Computed values

Molybdenum substituting for gallium (Mo_{Ga}) in Ga₇AlAs₈ [F-43m] (ordered-alloy cell, site 4a, As coordination number 4, mean interatomic distance to these As atoms 2.46 Å) was studied in HSE, where its minimum Mo–As interatomic distance in charge state +1 equals 2.46 angstrom, its distance of the Mo atom from the lattice site, charge +1 equals 0.07 angstrom, its minimum Mo–As interatomic distance in charge state 0 equals 2.48 angstrom, its distance of the Mo atom from the lattice site, charge 0 equals 0.06 angstrom, its minimum Mo–As interatomic distance in charge state -1 equals 2.42 angstrom and its distance of the Mo atom from the lattice site, charge -1 equals 0.02 angstrom.